Task: estimate the r2SCAN result for the (100) monoclinic W2Mo9 surface (C2/m, No. 12) (9.6-Å-thick slab).
Answer: density of states N(E) averaged over approximately EF ± 0.2 eV 0.767 states/eV per atom

Q: What does SCAN+rVV10 give for Cu3Au-type Ag3Au?
A: The density of states N(E) averaged over approximately EF ± 0.4 eV is 0.257 states/eV per atom.

Task: estimate the optB88-vdW result for tetragonal SrPd4Bi2 (P4_2/mnm, No. 136).
Answer: density of states N(E) averaged over approximately EF ± 0.4 eV 0.544 states/eV per atom

Q: What does HSE06 give for the (100) tetragonal YFePdSi2 surface (I-4m2, No. 119) (9.9-Å-thick slab)?
A: The calculated band-gap energy is 0.0 eV.

Q: What does r²SCAN+rVV10 give for the (010) orthorhombic KBa2BiO5 surface (Immm, No. 71) (12.9-Å-thick slab)?
A: The E_surf is 0.9 J m⁻².

Task: estimate the r2SCAN result for the (100) tetragonal CsNa2TaS4 surface (I-42m, No. 121) (7.2-Å-thick slab).
Answer: ionisation energy 6.1 eV

Task: estimate the r2SCAN result for a Sc atom occupying a Ti lattice site (site 1 of 3) in trigonal HfTi3C2As2 (P3m1, No. 156) (1 out of 12).
Answer: density of states N(E) averaged over approximately EF ± 0.4 eV 0.519 states/eV per atom

Q: What does r2SCAN give for a (11-20) thin film of FrLuS2 (film thickness ~8 Å, plane indexed on the ordered lattice, Cs replacing the outermost Fr atoms)?
A: The electron affinity (EA) is 1.6 eV.

Task: estimate the HSE06 result for an Al atom occupying a C lattice site in hexagonal Ba3RhC3N3 (P6_3/m, No. 176) (1 out of 12) (remark: doubtful: it includes the strain energy of another functional's geometry).
Answer: substitutional energy 1.6 eV

Task: estimate the HISS result for a Na atom occupying an In lattice site in Ti2InN MAX phase (1 out of 8).
Answer: density of states N(E) averaged over approximately EF ± 0.4 eV 0.378 states/eV per atom

Task: estimate the r2SCAN result for a neutral Zn vacancy (12-fold site) in triclinic MgCu3Zn9 (P-1, No. 2) (relative to the pure elements, supercell of 26 atoms).
Answer: defect formation energy 0.7 eV

Q: What does r2SCAN give for monoclinic In4AlGa5As8Bi2 (C2, No. 5)?
A: The density ρ is 5.738 g cm⁻³, the mean nearest-neighbor separation is 2.547 Å, the lattice constant a is 5.977 Å, the b lattice parameter is 30.02 Å, the cell parameter along the c axis is 5.974 Å and the interaxial angle β in the conventional cell is 90.04 deg.

Task: estimate the HSEsol result for an In atom occupying a Pd lattice site in rhombohedral PtPd3Ga4 (R3, No. 146) (1 out of 12).
Answer: density of states N(E) averaged over approximately EF ± 0.4 eV 0.152 states/eV per atom

Q: What does LDA give for a neutral Sn vacancy in Ag2SnTe3 (Cc) (36-atom cell, from the pure elements) (remark: doubtful: it includes the strain energy of another functional's geometry)?
A: The defect formation energy is 2.2 eV.

Task: estimate the HSE06 result for rhombohedral Nb3V3Pt2 (R32, No. 155).
Answer: calculated band-gap energy 0.0 eV

Task: estimate the r2SCAN result for tetragonal Fe2Co (I4/mmm, No. 139).
Answer: density of states N(E) averaged over approximately EF ± 0.4 eV 0.374 states/eV per atom, spin polarisation of the electronic states near the Fermi level -31.29 % and maximum atom-resolved spin moment 2.950 μ_B

Q: What does r²SCAN-L give for the (001) surface of Au5Cu4Ga2 (C2/m) (9.6 Å film)?
A: The vacuum work function is 4.6 eV.

Q: What does HISS give for an Al atom occupying an Au lattice site in L12 Au3Cu (1 out of 24)?
A: The density of states N(E) averaged over approximately EF ± 0.4 eV is 0.240 states/eV per atom.

Task: estimate the r2SCAN result for monoclinic Ba3Mn3Zn3Se8S (C2/m, No. 12) (close dopant pair) (remark: not the ground state).
Answer: calculated width of the largest electronic gap close to EF 1.331 eV and calculated energy separation between the highest filled and lowest empty states 1.331 eV

Q: What does PBEsol+SOC give for a (100) thin film of NbPt (thickness ≈ 9 Å)?
A: The density of states N(E) averaged over approximately EF ± 0.2 eV is 1.014 states/eV per atom.

Q: What does PET-MAD-S 1.6 (machine-learned potential) give for orthorhombic YPtGa4 (Cmcm, No. 63) (remark: without LO-TO splitting)?
A: The highest phonon wavenumber at q = 0 (without LO–TO splitting) is 248 cm⁻¹.

Task: estimate the HSE06 result for the (11-20) hexagonal NaBC surface (P6_3/mmc, No. 194) (4.2-Å-thick slab).
Answer: calculated band-gap energy 1.3 eV

Q: What does r2SCAN give for the (110) tetragonal W2IrPt surface (P4/mmm, No. 123) (3.9-Å-thick slab)?
A: The calculated band-gap energy is 0.0 eV.

Q: What does PET-OMat-S (machine-learned potential) give for tetragonal MnAuZn2 (I-4m2, No. 119)?
A: The bulk modulus B0 is 104 GPa.